DFT results

HfPtSi2 (space group Pmc2_1, no. 26), -3.6% biaxial strain in the (010) plane, other dimensions held
functional: r2SCAN
average nearest-neighbor distance ⟨dNN⟩: 2.497 Å
shortest Pt–neighbor distance in the first coordination shell: 2.418 Å
first-shell Pt bond distance (max.): 2.552 Å

SrHfO3 (space group I4/mcm, no. 140), on the lattice of SrTiO3
functional: PBEsol
average nearest-neighbor distance ⟨dNN⟩: 2.070 Å
⟨dNN⟩ (Hf site, 6-fold coordination): 1.988 Å

Ag5PS4Cl2 (space group Amm2, no. 38), +3% uniaxial strain along [001], other dimensions held
functional: PBEsol
average nearest-neighbor distance ⟨dNN⟩: 2.329 Å
shortest Ag–neighbor distance in the first coordination shell: 2.464 Å
first-shell Ag bond distance (max.): 2.625 Å

FeNbSe4 (space group P2/m, no. 10), on the lattice of FeNbS4
functional: rev-vdW-DF2
average nearest-neighbor distance ⟨dNN⟩: 2.417 Å
⟨dNN⟩ (Se site, 3-fold coordination): 2.465 Å

Hf2Ta2NbC5 (space group R-3m, no. 166), +2% biaxial strain in the (0001) plane, other dimensions held
functional: PBEsol
average nearest-neighbor distance ⟨dNN⟩: 2.271 Å
shortest Hf–neighbor distance in the first coordination shell: 2.305 Å
first-shell Hf bond distance (max.): 2.327 Å

InGaSSe, freestanding sheet, -1.5% biaxial strain in its plane
functional: PBEsol
average nearest-neighbor distance ⟨dNN⟩: 2.479 Å
thickness t measured between outermost atomic centres: 5.074 Å
shortest Ga–neighbor distance in the first coordination shell: 2.376 Å
first-shell Ga bond distance (max.): 2.605 Å

Ag2SiTeO6 (space group R3), +3.6% biaxial strain in the (0001) plane, other dimensions held
functional: LDA
average nearest-neighbor distance ⟨dNN⟩: 1.950 Å
shortest Si–neighbor distance in the first coordination shell: 1.822 Å
first-shell Si bond distance (max.): 1.843 Å

NaPF4 (space group Cmcm), on the lattice of NaBF4
functional: PBEsol
average nearest-neighbor distance ⟨dNN⟩: 1.673 Å
⟨dNN⟩ (P site, 4-fold coordination): 1.635 Å

CsHg4As3 (space group P4/mmm), on the lattice of CsCd4As3
functional: PBE
average nearest-neighbor distance ⟨dNN⟩: 2.925 Å
⟨dNN⟩ (Hg site, 4-fold coordination): 2.848 Å

GeAs2STe3, sheet, on the lattice of GeSb2STe3
functional: LDA
average nearest-neighbor distance ⟨dNN⟩: 2.768 Å
thickness t measured between outermost atomic centres: 9.474 Å
⟨dNN⟩ (As site, 6-fold coordination): 2.778 Å

Bi4O4Cl3Br (space group Amm2, no. 38), +3% biaxial strain in the (001) plane, other dimensions held
functional: PBE+D3(BJ)
average nearest-neighbor distance ⟨dNN⟩: 2.623 Å
shortest Cl–neighbor distance in the first coordination shell: 3.108 Å
first-shell Cl bond distance (max.): 4.034 Å

Ni6AuHg (space group P-6m2, no. 187), +2.25% biaxial strain in the (11-20) plane, other dimensions held
functional: PBEsol
average nearest-neighbor distance ⟨dNN⟩: 2.513 Å
shortest Ni–neighbor distance in the first coordination shell: 2.448 Å
first-shell Ni bond distance (max.): 2.841 Å